Simulation summary

compound, space group, system, functional, Seebeck coefficient with 10¹⁹ electrons per cm³ at 300 K by AMSET [μV/K], peak power factor with electrons at 300 K by AMSET [μW/(cm K²)], peak power factor with electrons at 300 K by AMSET along the best axis [μW/(cm K²)], ratio of the best axis's peak power factor with electrons at 300 K by AMSET to the worst axis's at that doping, peak figure of merit with electrons at 300 K for an assumed lattice
ordered Mg0.75Cd0.25Sb, P21, "temperature: 300, bands: hse06, carriers: electrons, doping: 19", "AMSET without the carriers' screening of phonons (r2SCAN's bands fitted to HSE06's, with spin-orbit coupling)", -280, 36.3, 46.7, 2.0, 0.62
Be3P2, P213, "temperature: 300, bands: hse06, carriers: electrons, doping: 19", "AMSET without the carriers' screening of phonons (r2SCAN's bands fitted to HSE06's, with spin-orbit coupling)", -466, 74.9, 74.9, 1.0, 1.49
Cu9Sc5Se12, Cm, "temperature: 300, bands: hse06, carriers: electrons, doping: 19", "AMSET without the carriers' screening of phonons (r2SCAN's bands fitted to HSE06's, with spin-orbit coupling)", -368, 11.9, 17.6, 8.2, 0.30
Cs3Bi (cesium bismuthide), Fm-3m, "temperature: 300, bands: hse06, carriers: electrons, doping: 19", "AMSET without the carriers' screening of phonons (r2SCAN's bands fitted to HSE06's, with spin-orbit coupling)", -96, 1.3, 1.3, 1.0, 0.04